First-principles data

formula  symmetry  functional  result
V5Mo4Al  P4/mmm  DFT-r2SCAN  average volume of vanadium atoms by Bader partitioning 11.3 Å^3; average volume of molybdenum atoms by Bader partitioning 18.1 Å^3; average volume of aluminum atoms by Bader partitioning 14.5 Å^3
Sc4PtAgAu2  R-3m  DFT-r2SCAN  average volume of scandium atoms by Bader partitioning 11.0 Å^3; average volume of platinum atoms by Bader partitioning 29.0 Å^3; average volume of silver atoms by Bader partitioning 23.6 Å^3; average volume of gold atoms by Bader partitioning 28.0 Å^3